Computed values

Crystal; Symmetry; Method; Modulus of rigidity (G) [GPa]; Tensile modulus [GPa]
MoIr3; Pm-3m; PBE; 213; 526
GaNiPt2; I4/mmm; r²SCAN; 76.2; 205
KLaPt2S6; C2/m; r²SCAN; 11; 29
Lu2O5Re; C2/m; r²SCAN; 75; 197